Computed values

decomposition of adsorbed Ru(CO)2 to adsorbed Ru(CO) and adsorbed CO on Ru(0001) with 11.8 preadsorbed O atoms per nm², lateral cell area: 1.02 nm²; harmonic transition-state theory on optB88-vdW//rev-vdW-DF2 (remark: the same calculation in rev-vdW-DF2 missed its lab check on clean surfaces' barriers; the barrier may be too high, as the path starts above the reactants' lowest state; the saddle has no imaginary mode on a rigid slab; the barrier may be too low, as DFT didn't follow the whole path); base-10 logarithm of the forward reaction rate constant in s⁻¹ at 200 °C: 3.2; base-10 logarithm of the forward reaction rate constant in s⁻¹ at 300 °C: 4.8; base-10 logarithm of the forward reaction rate constant in s⁻¹ at 400 °C: 6.0; log10 of the backward rate constant in site⁻¹ s⁻¹ at 300 °C and unit coverages: 3.4